{"formula": "Zn2Ni3O8", "sg": "P63mc", "xc": "r²SCAN+U", "energy offset between the first and second valence bands [eV]": 0.00}
{"formula": "DyNd2Rb3Se6", "sg": "C2/m", "xc": "r²SCAN+rVV10", "energy offset between the first and second valence bands [eV]": 0.00}
{"formula": "spinel CdIn2O4", "sg": "Fd-3m", "xc": "r2SCAN meta-GGA", "energy offset between the first and second valence bands [eV]": 0.00}
{"formula": "Si", "sg": "Pbam", "xc": "r2SCAN meta-GGA", "energy offset between the first and second valence bands [eV]": 0.00}
{"formula": "TbP5O14", "sg": "P21/c", "xc": "r2SCAN meta-GGA", "energy offset between the first and second valence bands [eV]": 0.00}
{"formula": "CaAuP", "sg": "Pnma", "xc": "r2SCAN meta-GGA", "energy offset between the first and second valence bands [eV]": 0.00}
{"formula": "Tl6Cs11Cl29", "sg": "C2/m", "xc": "r²SCAN+rVV10", "energy offset between the first and second valence bands [eV]": 0.00}
{"formula": "GaCuLa2S5", "sg": "Cmc21", "xc": "r2SCAN meta-GGA", "energy offset between the first and second valence bands [eV]": 0.00}
{"formula": "silver(I) cyanide", "sg": "R3m", "xc": "r²SCAN+rVV10", "energy offset between the first and second valence bands [eV]": 2.00}
{"formula": "YLuO3", "sg": "C2", "xc": "r2SCAN meta-GGA", "energy offset between the first and second valence bands [eV]": 0.00}
{"formula": "GaCsS2-mC16", "xc": "r²SCAN+rVV10", "energy offset between the first and second valence bands [eV]": 0.10}
{"formula": "C13H13ClN4O", "sg": "P-1", "xc": "r²SCAN+rVV10", "energy offset between the first and second valence bands [eV]": 0.12}